Calculated properties

Q: What does ωB97M-V//ωB97X-D3(BJ) give for the gas-phase ligand exchange Rh(hfac)(CO)2 + AlCl3 → RhCl(CO)2 + Al(hfac)Cl2 (hfac: hexafluoroacetylacetonate)?
A: The Eckart tunneling factor at the highest transition state (100 °C) is 1, the Eckart tunneling factor at the highest transition state (200 °C) is 1, the Eckart tunneling factor at the highest transition state (300 °C) is 1 and the Eckart tunneling factor at the highest transition state (400 °C) is 1.

Task: estimate the ωB97M-V//ωB97X-D3(BJ) result for the homogeneous gas-phase protolytic reaction between NbCl<sub>5</sub> and PH<sub>3</sub> producing Nb(PH<sub>2</sub>)Cl<sub>4</sub> and HCl.
Answer: Eckart tunneling factor at the highest transition state (100 °C) 1.5, Eckart tunneling factor at the highest transition state (200 °C) 1.3, Eckart tunneling factor at the highest transition state (300 °C) 1.2 and Eckart tunneling factor at the highest transition state (400 °C) 1.1

Task: estimate the ωB97M-V//ωB97X-D3(BJ) result for the gas-phase abstraction Al(CH3CH(CH3)O)(CH3)2 + NH2 → Al(CH3CH(CH3)O)(CH2)(CH3) + NH3.
Answer: Eckart tunneling factor at the highest transition state (100 °C) 1, Eckart tunneling factor at the highest transition state (200 °C) 1, Eckart tunneling factor at the highest transition state (300 °C) 1 and Eckart tunneling factor at the highest transition state (400 °C) 1

Q: What does ωB97M-V//ωB97X-D3(BJ) give for the gas-phase protonolysis Sb(N(CH<sub>3</sub>)<sub>2</sub>)3 + CH<sub>3</sub>OH → Sb(N(CH<sub>3</sub>)<sub>2</sub>)2(CH<sub>3</sub>O) + HN(CH<sub>3</sub>)<sub>2</sub>?
A: The Eckart tunneling factor at the highest transition state (100 °C) is 1.7, the Eckart tunneling factor at the highest transition state (200 °C) is 1.4, the Eckart tunneling factor at the highest transition state (300 °C) is 1.3 and the Eckart tunneling factor at the highest transition state (400 °C) is 1.2.

Task: estimate the ωB97M-V//ωB97X-D3(BJ) result for the homogeneous gas-phase protolytic reaction between SiH<sub>2</sub>IN(CH<sub>3</sub>)<sub>2</sub> and HI producing SiHI<sub>2</sub>N(CH<sub>3</sub>)<sub>2</sub> and H<sub>2</sub>.
Answer: Eckart tunneling factor at the highest transition state (100 °C) 1.2, Eckart tunneling factor at the highest transition state (200 °C) 1.1, Eckart tunneling factor at the highest transition state (300 °C) 1.1 and Eckart tunneling factor at the highest transition state (400 °C) 1.1

Task: estimate the ωB97M-V//ωB97X-D3(BJ) (ωB97X-V for some structures) result for the reaction of MoI<sub>4</sub> with SiH<sub>2</sub>Cl<sub>2</sub> to form Mo(SiHCl<sub>2</sub>)I<sub>3</sub> and HI in the gas phase.
Answer: Eckart tunneling factor at the highest transition state (100 °C) 1, Eckart tunneling factor at the highest transition state (200 °C) 1, Eckart tunneling factor at the highest transition state (300 °C) 1 and Eckart tunneling factor at the highest transition state (400 °C) 1

Task: estimate the ωB97M-V//ωB97X-D3(BJ) result for the gas-phase abstraction Zn(C2H5)2 + CH3 → Zn(C2H4)(C2H5) + CH4.
Answer: Eckart tunneling factor at the highest transition state (100 °C) 7.6, Eckart tunneling factor at the highest transition state (200 °C) 3.2, Eckart tunneling factor at the highest transition state (300 °C) 2.2 and Eckart tunneling factor at the highest transition state (400 °C) 1.8

Task: estimate the ωB97M-V//ωB97X-D3(BJ) result for the gas-phase protolysis Ti(CH3)(NH2)Cp2 + NH3 → Ti(NH2)2Cp2 + CH4.
Answer: Eckart tunneling factor at the highest transition state (100 °C) 1.1, Eckart tunneling factor at the highest transition state (200 °C) 1, Eckart tunneling factor at the highest transition state (300 °C) 1 and Eckart tunneling factor at the highest transition state (400 °C) 1